DFT results

Crystal & Case & Method & Remark & Favoured charge state with the Fermi energy at the 4H-SiC VBM [e] & Equilibrium charge state at E_F = E_C in 4H-SiC [e] \\
\hline
interstitial H near SiO2 on the (0001) and (000-1) faces of 4H-SiC & 1.1 Å into the amorphous SiO2 from interface 2, the C face, (000-1), of 4H-SiC against SiO2, bonded to 1 O at charge +1, bonded to 1 O at charge -1 & r²SCAN & one site in one model; shallow levels aren't counted; probably a metastable form; the H stays a proton, with its electrons on the stack's own atoms; its depth differs with its charge & 1 & -1 \\
interstitial H near the interface of Al2O3 on 4H-SiC(0001) & 1.2 Å into the amorphous Al2O3 from interface 1, the Si face, (0001), of 4H-SiC against Al2O3, bonded to 1 O at charge +1, bonded to 2 Al at charge -1 & HSE & one site in one model; shallow levels aren't counted; includes a wider rearrangement of the stack; its depth differs with its charge & 1 & -1 \\